PBEsol predicts that a sheet of TaS2 (on the lattice of TaSe2) has an electronic density of states near the Fermi level (within about 0.2 eV) of 0.576 states/eV per atom.

PBEsol predicts that Zn2SeTe (space group R3m) has an elastic tensor component C33 of 104.4 GPa, an elastic tensor component C44 of 22.38 GPa, a Poisson's ratio (Hill) of 0.302, a longitudinal wave velocity of the polycrystalline aggregate of 4.039 km/s, a speed of sound (shear waves, polycrystal) of 2.150 km/s and a Debye temperature from elastic constants of 244.1 K.